Computed values

| Compound | Theory | Remark | Log10 of the desorption rate constant in s⁻¹ (200 °C) | Log10 of the desorption rate constant in s⁻¹ (300 °C) | Log10 of the desorption rate constant in s⁻¹ (400 °C) |
|---|---|---|---|---|---|
| CpH adsorbed on Ir(100) | detailed balance with unit sticking on optB88-vdW//rev-vdW-DF2 | the same calculation in rev-vdW-DF2 missed its lab check on binding energies | -11.9 | -6.6 | -2.9 |